Simulation summary

formula & space group & case & functional & remark & result & measured \\
\hline
tetragonal La2Zn5Ga3 & P-4m2 & - & PET-OMat-S (machine-learned potential) & - & C44 42.69 GPa; isotropic Poisson ratio (VRH) 0.289; polycrystalline longitudinal elastic wave velocity v_l 4.084 km/s; polycrystalline shear wave velocity 2.223 km/s; Θ_D (elastic) 271.8 K & - \\
cubic NaAu3MnTe4 & P-43m & on the lattice of NaAu3TiTe4 & r2SCAN & - & ⟨d_NN⟩ 2.729 Å; average distance from the Mn site to its 4 nearest neighbors 2.666 Å & - \\
ReNi4Pd2Zn & P-4m2 & - & r2SCAN & - & V/N 12.4 Å3/atom & - \\
rhombohedral Nb2Ru3Sn2 & R3m & - & HSE06 & - & calculated electronic band gap 0.74 eV & - \\
trigonal AuAgPd2In2 & P3m1 & +3% biaxial strain in the (0001) plane & AM05 & - & mean density of states in a window of roughly ±0.2 eV centred on E_F 0.378 states/eV per atom & - \\
cubic Zr3Pd & Pm-3n & - & PBEsol & - & E_form -0.33 eV per atom & - \\
hexagonal MgTa2B6 & P6/mmm & - & r2SCAN & - & V/N 9.1 Å3/atom & - \\
monoclinic ordered Zr0.5Hf0.5WC2 & C2/m & - & LDA & doubtful: it includes the strain energy of another functional's geometry & E_form -0.53 eV per atom & - \\
Ag2MnWO6 & R3 & - & mBEEF & doubtful: it includes the strain energy of another functional's geometry & E_form -1.58 eV per atom & - \\
trigonal ZrNbSe2Te2 & P-3m1 & on the lattice of ZrTiSe2Te2 & rev-vdW-DF2 & - & B_0 40 GPa & - \\
cubic PbSe & I-43m & - & r2SCAN & doubtful: two programs disagree under PBEsol & reflectivity R(λ = 589 nm) 17.75 %; RI at 589 nm 2.456; optical constant k at λ = 589 nm 0.000 & PbSe (Fm-3m): refractive index 4.74 (at 10420 nm) \\
SrGeCl6 & R-3m & - & SOGGA & doubtful: it relaxed to a cell whose proportions differ from the given one's by over 8% & E_form -1.41 eV per atom & - \\
orthorhombic Os2Fe4GaSn & Amm2 & -1.2% biaxial strain in the (010) plane & PBEsol & - & longest Os–X distance (X = first-shell neighbor) 2.796 Å; out-of-plane strain normal to (010) 1.221 % & - \\
Ag9Al5In & R3 & - & r2SCAN & doubtful & mean density of states in a window of roughly ±0.4 eV centred on E_F 0.254 states/eV per atom & - \\
trigonal GeSb4S7 & P-3m1 & - & HSE06 & - & calculated electronic band gap 0.78 eV & - \\
Ta2TiMoSi4 & Pmm2 & -1% uniaxial strain along [010] & HISS & - & calculated electronic band gap 0.00 eV & - \\